Calculated properties

BLYP predicts that the (101) surface plane of NbV5W4 (space group #123) (12.0 Å thin film) (remark: doubtful: it includes the strain energy of another functional's geometry) has a surface energy of 2.56 J/m2.
GGA-PBEsol predicts that CoFe (space group #187) (remark: doubtful: it relaxed to a cell whose proportions differ from the given one's by over 8%) has a density of electronic states g(E) within roughly 0.4 eV on either side of the Fermi level of 1.851 states/eV per atom, a spin polarisation near the Fermi level of 4.82 % and a max. atomic spin moment m_s of 0.140 μ_B. When Fe0.5Co0.5 (alloy) is measured, the ordered moment is 2.9 μB (for Fe, neutron diffraction).
GLLB-SC predicts that HfZrS2Se2 (space group Cm) has a calculated E_gap of 1.51 eV.
GGA-PBEsol predicts that MgPtAgGa (space group #216) has a cell volume per atom of 15.6 Å3/atom.
vdW-DF-cx gives W6Ag (space group R-3) (remark: doubtful: it includes the strain energy of another functional's geometry) a formation energy of 0.27 eV per atom.
PET-OMat-S (machine-learned potential) predicts that a neutral Ni vacancy (site 1 of 2) in CoPtNi6 (space group P-6m2) (24-atom cell, from the pure elements) has a defect formation energy of 1.30 eV.
GGA-PBEsol predicts that a neutral In vacancy (site 1 of 5) in In5GaAs6 (space group #156) (36 atoms per supercell) has a calculated electronic gap between occupied and empty levels of 0.000 eV.
HSE06 predicts that Ti3Rh6Sn2Ge (space group #71) has a calculated E_gap of 0.00 eV.